At the r2SCAN level, K5Pu3O12 in #189 shows an elastic stiffness constant C11 of 66.1 GPa, an elastic stiffness constant C12 of 33.0 GPa, an elastic stiffness constant C13 of 21.9 GPa, an elastic stiffness constant C33 of 193 GPa and an elastic stiffness constant C44 of 24.1 GPa.